PBEsol+DMFT run on Co2CuAl3 in Cmmm finished: largest lasting moment of a d shell in the paramagnet = 0.240 μB, largest instantaneous moment of a d shell = 1.325 μB, mass enhancement of the quasiparticles = 1.442
rev-vdW-DF2 run on BaSrBiSbO6 in Cm finished: energy of formation = -2.26 eV/atom
SCAN run on α-Ca, -1.5% [111] uniaxial strain finished: resistivity times mean free path, ρλ (in the basal plane) = 12.87 10⁻¹⁶ Ω m², resistivity times mean free path, ρλ (along c) = 11.82 10⁻¹⁶ Ω m²
HSE06 hybrid DFT run on Pb2HfZrO6 in #1, external pressure of 6 GPa finished: volume = 13.8 Å³/atom